wurtzite AlN (P63mc), Re on Al's site by DD-RSH-CAM => shortest Re–N separation, defect charge +4 1.80 Å, off-center displacement of Re (charge state +4) 0.03 Å, shortest Re–N separation, defect charge +3 1.84 Å, off-center displacement of Re (charge state +3) 0.07 Å, shortest Re–N separation, defect charge +2 1.90 Å, off-center displacement of Re (charge state +2) 0.11 Å